Within r²SCAN+rVV10, the (11-20) surface of Pb4CdSTe4 (R-3m) (8.8 Å film) is found to have an electron affinity χ of 3.68 eV.
Within rVV10, a 2D form of Ga2RaBr6 (R3) (thickness of 4 layers) (remark: doubtful) is found to have an electron affinity χ of 4.18 eV.
Within r²SCAN+D3(BJ), a 2D form of Li2HOCl (P4mm) (layer number N = 1) (remark: doubtful) is found to have an electron affinity χ of 4.51 eV.
ordered Ba0.5Sr0.5Cl2(11-20) (R-3m) (10.0 Å slab) was studied in rMS-RPBEl, where its electron affinity χ equals 0.90 eV.
cubic WCaBa2O6(110) (5.9 Å slab) was studied in HSE06 hybrid DFT, where its electron affinity χ equals 1.98 eV.
Within HSE06 hybrid DFT, a (001) slab of TlCO2H (thickness ~9 Å, S replacing the outermost O atoms) is found to have an electron affinity χ of 3.32 eV.
Within vdW-DF-cx, a (100) slab of MoCs2OF5 (approx. thickness: 10 Å, orientation: {110} (parent cubic basis)) is found to have an electron affinity χ of 3.44 eV.
ordered Cd0.4Zn0.6S0.2Se0.8(100) (C2) (18.2 Å slab) was studied in HSE06 hybrid DFT, where its electron affinity χ equals 4.37 eV.